Calculated properties

clean Cu(100) single-crystal surface, ordered monolayer of the phosphonic acid C4H11O3P (R-PO(OH)2 → RPO3* + H2, R = butyl), 4.51 molecules per nm², 2 per cell by r2SCAN+rVV10 on rev-vdW-DF2 geometries (remark: not checked against measurements) => reaction energy per molecule (from the uncoated surface and the gas, negative if favourable) -1.67 eV, work function of the uncoated surface 4.65 eV